| formula | space group | case | theory | remark | result |
|---|---|---|---|---|---|
| [PtCl₃(OH)₃]²⁻(aq) | - | octahedral coordination, spin singlet | B3LYP-D4/C-PCM with no outer waters | - | Pt–Cl bond distance 2.385 Å; Pt–O(hydroxide) bond distance 2.015 Å |
| an isolated pair of neutral Xe and Os atoms | - | lowest electronic state found, head-on collision, by centre-of-mass energy | scalar-relativistic ωB97M-V | not checked against measurements | r_min at 300 eV 1.022 Å; r_min at 1000 eV 0.764 Å; r_min at 3000 eV 0.562 Å |
| Cu | Fm-3m | cleavage through a sheet of Fe on Cu sites in the (111) plane, 4.52 Fe per nm² or 1 per 4 primitive cells of the plane, neutral cell, cut between atomic planes 2.06 Å apart | r²SCAN | - | maximum local magnetic moment at a rigid opening of 0.25 Å 3.00 Bohr magnetons; maximum local magnetic moment at a rigid opening of 0.45 Å 3.04 Bohr magnetons; maximum local magnetic moment at a rigid opening of 0.51 Å 3.05 Bohr magnetons; maximum local magnetic moment at a rigid opening of 0.65 Å 3.06 Bohr magnetons; maximum local magnetic moment at a rigid opening of 0.9 Å 3.08 Bohr magnetons; maximum local magnetic moment at a rigid opening of 1.4 Å 3.10 Bohr magnetons |
| gas-phase dissociation Co(allyl)(CO)⁺ → Co(CO)⁺ + allyl | - | - | ωB97M-V//ωB97X-D3(BJ) | not checked against measurements; unsure, as CCSD(T) disagrees; spin-contaminated | E_diss at 0 K 2.49 eV |
| rock salt-type Ga₀.₇₅Sc₀.₂₅N:Y (8.33% of cations) | - | fully relaxed, single Ga₃₂Sc₁₂Y₄N₄₈ SQS | r2SCAN+rVV10 | not checked against measurements | unit-cell edge length a 4.362 Å |
| amorphous InGaZnO4 (cooled at 270 K/ps) | - | Ga atom (neighbours O at 1.80, 1.84 and 1.85 Å; nearest metal Zn at 2.88 Å; 1.98 Å from the defect) with the most spin in its sphere at an O vacancy (charge +1; the missing O was bonded to 2 Ga and 1 Zn; nearest metals Ga at 1.8 Å, Ga at 2.0 Å, Zn at 2.5 Å, Zn at 3.1 Å and In at 3.3 Å) | HSE06 on r2SCAN geometries | not checked against measurements; a learned potential made the glass; this method's Ga and In couplings were 30 to 70% too small in two measured radicals; the isotropic part lacks core polarization; this form is never the stable one in HSE06 | ⁶⁹Ga isotropic hyperfine coupling constant 884 MHz; principal hyperfine parameter Aii(⁶⁹Ga), smallest by absolute value 837 MHz; ⁶⁹Ga hyperfine principal value (intermediate in magnitude) 839 MHz; gallium-69 principal hyperfine parameter A of largest magnitude 975 MHz |
| gas-phase reaction cyclo[C(CH3)CH2CH2CH2CH] → cyclo[C(CH3)CHCH2CH2CH] + H | - | - | a collision-limit estimate on ωB97M-V//PBE0-D3(BJ) with Lindemann falloff | not checked against measurements | log k upper limit (base 10, k in s⁻¹) at 300 °C and 100 Pa N₂ -15.2 |
| the reaction CoH(PF3)4* + H* → Co(PF3)4* + H2* on Si-terminated CoSi2(111) | - | - | harmonic transition-state theory on optB88-vdW//rev-vdW-DF2 | the same calculation in rev-vdW-DF2 missed its lab check on barriers; the surface itself rearranges; probably too high; only an estimate, as no saddle converged | log10 of the reverse reaction rate per site in s⁻¹ at unit coverages and 300 °C 7.1 |
| reaction Ru(Me-amd)2(CO)2* → Ru(Me-amd)2(CO)* + CO* on Ru(0001) | - | Me-amd: N,N'-dimethylacetamidinate | RPBE//rev-vdW-DF2 | - | reaction barrier measured from the adsorbed reactant 0.43 eV; apparent activation barrier, referenced to the gas-phase reactant 0.26 eV |
| Y-doped antipolar o-Hf₀.₅Zr₀.₅O₂ (Pbca), Y on 6.25% of cation sites, 1.56% compensating and 3.12% uncompensated V_O as fractions of O sites | - | fully relaxed, single Hf₁₅Zr₁₅Y₂O₆₁ SQS | HSE06 on r2SCAN+rVV10 geometries | not checked against measurements | computed bandgap energy (counting any defect levels) 1.31 eV |
| TiN(100) (bare) versus OH-terminated a-SiO₂ at 4.1 per nm² | - | initial uptake of bis(cyclopentadienyl)dihydridomolybdenum after the inhibitor butanethiol (100 Pa; a full layer wherever it stays), precursor pressure at the surface 10 Pa | transition-state theory on r2SCAN+rVV10 (no better than guessing on published processes) | this method missed its lab check on sticking probabilities; first steps on ideal surfaces, not a film's selectivity; one patch of a glass that a learned potential made; the limits are for a further step that takes 1 s or no time; the slab has a lower form; this approach missed its lab check on selectivity; uptake on SiO2 may be too high; uptake on TiN(100) is rough | lower bound on log₁₀(r_TiN(100)/r_SiO₂) at 150 °C -95.5; lower bound on log₁₀(r_TiN(100)/r_SiO₂) at 250 °C -73.5; lower bound on log₁₀(r_TiN(100)/r_SiO₂) at 350 °C -59.9; upper limit of the base-10 logarithm of the uptake rate on TiN(100) relative to SiO₂ at 150 °C -46.9; upper limit of the base-10 logarithm of the uptake rate on TiN(100) relative to SiO₂ at 250 °C -38.0; upper limit of the base-10 logarithm of the uptake rate on TiN(100) relative to SiO₂ at 350 °C -32.0 |
| near-interfacial V_O defect containing 2 added H atoms, a-Al₂O₃ on a-InGa₃Zn₂O₈ | - | 4.9 Å deep in a-InGa₃Zn₂O₈, measured from interface 1 | HSE | one site in one model; a lower structure may be missing; the passivant doesn't stay bonded at the defect; a nearby site is lower; a lower state of another sort isn't counted; includes a wider rearrangement of the stack; an unsure charge correction; not checked against measurements | energy required to remove 2 H as free atoms, with EF at the VBM of amorphous InGa₃Zn₂O₈ 10.92 eV; E_bind(2 H) referenced to free atoms, positive for binding, at EF = midgap of a-InGa₃Zn₂O₈ 8.06 eV |
| appearance of I⁺ from gaseous SiHFBrI under electron impact (co-products: SiHFBr + 2 e⁻) | - | - | B2GP-PLYP-D3(BJ)//ωB97X-D3(BJ) | not checked against measurements | 0 K thermochemical threshold energy 13.45 eV |
| pseudomorphic rhenium on iron (100) | - | 2-layer film | r2SCAN+rVV10 | - | work function, φ 4.60 eV; minimum interatomic distance between the first monolayer and substrate Fe 2.62 Å; Bader charge per atom in the first layer -0.08 e; absolute Hirshfeld spin moment per atom of the top layer 0.04 Bohr magnetons; top-layer d-band center, εd − EF -0.72 eV |
| wurtzite OZn | P6₃mc | Ge at the Zn position (GeZn), minimum-energy configuration at every charge state | HSE | not checked against measurements | minimum principal component of the elastic dipole tensor, charge state +2, Fermi level at the valence band maximum (positive for expansion) 3.7 eV; intermediate principal value of the force dipole tensor (elastic dipole, positive for dilation of the crystal) in the +2 charge state, EF at the valence band top 6.0 eV; maximum eigenvalue of the elastic dipole tensor Pij for q = +2 and EF = E_VBM (positive = expansive) 6.0 eV |
| gas-phase dissociative electron attachment e⁻ + SiEtF2 → SiF2⁻ + C2H5 | - | - | ωB97M-V//ωB97X-D3(BJ) | not checked against measurements | 0 K thermochemical threshold energy 1.25 eV |